Computed values

Crystal & Symmetry & Method & Magnetic moment [μB per atom] \\
\hline
MnLuRb$_2$O$_4$ & P$\bar{1}$, no. 2 & r2SCAN+U+rVV10 & 0.00 \\